Computed values

According to DFT (r2SCAN), Ca6O15Rh5 (R32, #155) has an atomic volume of 12 Å3/atom.
At the r²SCAN+rVV10 level, C8H24FeN2Se10Sn4 (I-4, #82) shows an atomic volume of 15 Å3/atom.
At the DFT (r2SCAN) level, Ag2Au2In (C2/m, #12) shows an atomic volume of 18 Å3/atom.
According to r²SCAN+rVV10, ordered Rb2AuAs0.5P0.5 (Amm2, #38) has an atomic volume of 31 Å3/atom.
At the DFT (r2SCAN) level, CdGeTeO6 (P-31c) shows an atomic volume of 12 Å3/atom.
According to r²SCAN+U, AsFeO6Ti (P-31c, #163) has an atomic volume of 10 Å3/atom.
According to DFT (r2SCAN), AgAlCu (C2/m, #12) has an atomic volume of 14 Å3/atom.
According to DFT (r2SCAN), B2Pt3Rh3 (Cmcm, #63) has an atomic volume of 13 Å3/atom.
At the DFT (r2SCAN) level, Y5NS5 (C2/m) shows an atomic volume of 22 Å3/atom.
At the DFT (r2SCAN) level, Ag3Au2Ge (Imma, #74) shows an atomic volume of 18 Å3/atom.
At the DFT (r2SCAN) level, NiPd14Rh (Amm2, #38) shows an atomic volume of 15 Å3/atom.
At the DFT (r2SCAN) level, BaSr2Zn (P4mm, #99) shows an atomic volume of 44 Å3/atom.
According to DFT (r2SCAN), BaCaPtGa (Amm2) has an atomic volume of 30 Å3/atom.
According to r²SCAN+rVV10, Rb3CuTe2 (R-3c) has an atomic volume of 44 Å3/atom.
At the DFT (r2SCAN) level, Al3CrGe2La3 (P-62m, #189) shows an atomic volume of 23 Å3/atom.
According to r²SCAN+rVV10, AcCsS4Sn (P21/m, #11) has an atomic volume of 32 Å3/atom.